Computed values

* monoclinic GaInMg$_4$Sb$_2$N$_8$ (Pm, monoclinic): DFT (r2SCAN) cell volume per atom 13.4 Å³/atom
* In2Ga2SSe3 (Pm): PET-OMat-S+D3(BJ) (machine-learned potential) (remark: without LO-TO splitting) maximum zone-center phonon frequency (no LO-TO splitting) 286 cm-1